Simulation summary

At the r²SCAN level, Au2GaBi (space group C2/m, no. 12) shows a reflectivity (450 nm) of 76 %, a reflectivity (550 nm) of 78 %, a reflectivity (633 nm) of 78 % and a reflectivity (650 nm) of 79 %.
At the r²SCAN level, Ca6RhAg5 (space group Cmmm, no. 65) shows a Ca–Rh nearest-neighbor distance of 3.02 Å and a Ca–Ag nearest-neighbor distance of 3.09 Å.
According to r²SCAN, MgAg2Zn2Ga2 (space group C2/m, no. 12) has an ε″ (interband, 3 eV) of 12 and an ε″ (interband, 5 eV) of 2.5.
At the r2SCAN+U level, Cu4O(PO4)2 (space group P-1, no. 2) shows a calculated electronic band gap of 2.19 eV.
According to r²SCAN, Sc2C (space group P63/mmc) has a m(Sc) of 0.04 μB.
According to r²SCAN, CoNi2Pt (space group I4/mmm) has a Co–Pt nearest-neighbor distance of 2.56 Å and a minimum Ni–Ni interatomic distance of 2.56 Å.
At the r²SCAN level, antiperovskite Y3TlC (space group Pm-3m) shows a fraction of incident sunlight absorbed by an opaque specimen of 54 %, a luminous transmittance T_lum for a 10 nm thin film of 29 % and an average imaginary part of the interband relative permittivity (800–2500 nm) of 16.
At the r²SCAN level, BaAg3Ga2 (space group Cmcm) shows a reflectivity (450 nm) of 57 %, a reflectivity (550 nm) of 55 %, a reflectivity (633 nm) of 62 % and a reflectivity (650 nm) of 64 %.
According to r²SCAN, Sr2NiAuP2 (space group P-6m2, no. 187) has a lightness (L*) of 68, a color coordinate a* of -7, a CIELAB b* of 9 and a C* value in CIELAB color space of 11.
According to r2SCAN+rVV10, Rb2CuICl3 (space group Aea2) has a hole effective mass along the b axis of 1.4 m_0 and a hole effective mass along [100] of 1.4 m_0.
According to r²SCAN, CaIrGe2 (space group Cmcm, no. 63) has a small-sphere absorption in water over the 400–700 nm range of 18 μm²/μm³ and a small-sphere absorption in water over the 700–1350 nm range of 8.0 μm²/μm³.
According to r²SCAN, MgRuGe4 (space group I4/mcm, no. 140) has a Ru-4d N(E_F) per eV per Ru atom of 0.20, a Ge-4s N(E_F) per eV per Ge atom of 0.039 and a Ge-4p N(E_F) per eV per Ge atom of 0.098.
According to HSE, CsTl2MgF5 (space group Immm, no. 71) has a calculated direct band gap of 4.85 eV, a calculated E_g (with SOC) of 4.63 eV and a calculated minimum direct band gap with spin-orbit coupling of 4.70 eV.
At the r²SCAN level, YAg5Se4 (space group Immm, no. 71) shows a m_e* (DOS) of 0.077 m_0, an effective density of states at the conduction band edge at 300 K of 5.3e+17 per cm³, a spacing of the two lowest CBs of 1.50 eV, an effective mass (holes) of 0.23 m_0, a hole density-of-states effective mass of 0.53 m_0 and a N_V (300 K) of 9.8e+18 per cm³.
According to r²SCAN, Au8In3Ga2 (space group C2/m, no. 12) has a reflectivity (450 nm) of 73 %, a reflectivity (550 nm) of 77 %, a reflectivity (633 nm) of 78 % and a reflectivity (650 nm) of 77 %.
According to r2SCAN+U+rVV10, GdBiCuO4 (space group I4mm, no. 107) has a size of the spin moment per gadolinium atom with spin-orbit interaction included of 6.85 μB and a size of the spin moment per copper atom with spin-orbit interaction included of 0.56 μB.
According to r2SCAN+rVV10, ordered Rb0.5K0.5AuS (space group Amm2, no. 38) has a hole effective mass along [100] of 0.58 m_0, a hole effective mass along the b axis of 1.4 m_0 and a hole effective mass along the c axis of 3.1 m_0.
At the r²SCAN level, ZrSi2 (zirconium disilicide) (space group Cmmm, no. 65) shows a density of states at the Fermi level of 0.28 per eV per atom.
According to r²SCAN, BaO3 (space group Aea2) has a V_zz at the Ba nucleus of -11.8 ×10²¹ V/m², an EFG asymmetry (Ba) of 0.28, an unsigned quadrupole coupling constant (QCC) of Ba of 67.1 MHz and a maximum barium nuclear quadrupole resonance (NQR) frequency of 34.0 MHz.
According to r²SCAN, Ca2PtAlO6 (space group P21/c) has an ε″ (interband, 0.5 eV) of 6.9, an ε″ (interband, 0.75 eV) of 1.3, an ε″ (interband, 1 eV) of 0.30, an ε″ (interband, 1.25 eV) of 0.97, an ε″ (interband, 1.5 eV) of 1.1 and an ε″ (interband, 2 eV) of 0.57.
According to r2SCAN+U+rVV10, Fr2MoOCl5 (space group I4mm, no. 107) has an electron band mass of 14.00 m_0.
According to r²SCAN, GeAs2O7 (space group P-1) has an elastic constant C11 of 173 GPa, an elastic constant C12 of 43.3 GPa, an elastic constant C13 of 47.3 GPa, an elastic constant C22 of 112 GPa, an elastic constant C23 of 61.7 GPa and an elastic constant C33 of 102 GPa.
According to r²SCAN, TiV4Ru5 (space group P4/mmm, no. 123) has a B_0 of 243 GPa.
According to r2SCAN+rVV10, PbPmInBr6 (space group P-31c) has a V_zz at the Br nucleus of -11.3 ×10²¹ V/m², an EFG asymmetry (Br) of 0.49, an unsigned quadrupole coupling constant (QCC) of Br of 84.5 MHz and a maximum bromine nuclear quadrupole resonance (NQR) frequency of 43.9 MHz.
At the r2SCAN+rVV10 level, C15H12N2OS (space group P-1, no. 2) shows a n(C 2p) per atom summed over filled states of 2.7, a centre of gravity of the occupied C 2p states with respect to the top of the valence band of -5.36 eV, a n(H 1s) per atom summed over filled states of 0.7, a centre of gravity of the occupied H 1s states with respect to the top of the valence band of -6.23 eV, a n(O 2p) per atom summed over filled states of 4.6 and a centre of gravity of the occupied O 2p states with respect to the top of the valence band of -5.38 eV.
At the r2SCAN+rVV10 level, C20H14S2 (space group P21/c, no. 14) shows an avg. Bader charge (C) of -0.05 e, an avg. Bader charge (H) of 0.06 e and an avg. Bader charge (S) of 0.13 e.
According to r²SCAN, Rh3GaAl2 (space group P4/mmm, no. 123) has a B_0 of 216 GPa.
At the r2SCAN+rVV10 level, HgHfS2 (space group R3m, no. 160) shows an in-plane (ab) hole effective mass of 0.58 m_0 and a hole effective mass along the c axis of 16 m_0.
According to r²SCAN, Zr2Fe3Sn (space group P63/mmc, no. 194) has a DOS at the Fermi level (SOC included) of 0.50 per eV per atom.
At the r2SCAN with spin–orbit coupling level, GaNbO4 (gallium niobate) (space group I-4, no. 82) shows a valence-band spin splitting of 0.00 meV, a conduction-band spin splitting of 0.00 meV and a linear spin-splitting coefficient of the conduction band of 0.07 eV Å.
At the r²SCAN level, Ti3NbMn (space group C2/m, no. 12) shows an average volume per atom of 16.3 Å3/atom.
At the r²SCAN level, LiMg2Ga (space group Fm-3m, no. 225) shows an elastic constant C11 of 68.1 GPa, an elastic constant C12 of 33.8 GPa and an elastic constant C44 of 44.8 GPa.